ordered Ba0.5Sr0.5SeO3 (R-3)
functional: r²SCANh
calculated E_g^dir: 5.775 eV